HfSe2S [P21/m] by HSE06 → calculated direct band gap 1.47 eV
CaAu₃Ge [P4/nmm] by r2SCAN+rVV10 → density ρ 11.39 g/cm3, E_compound − E_competing phases 30 meV/atom, E_coh 4.01 eV atom⁻¹, DOS at E_F 0.43 per eV per atom
CuPt-ordered GaAs₀.₅P₀.₅ [R3m] by strained cells' levels (r2SCAN, without spin-orbit coupling) → DP constant for holes 3.3 eV
YTaRu₂ [P4/mmm] by r2SCAN → density ρ 11.15 g/cm3, E_compound − E_competing phases -22 meV/atom, E_coh 6.61 eV atom⁻¹, DOS at E_F 0.35 per eV per atom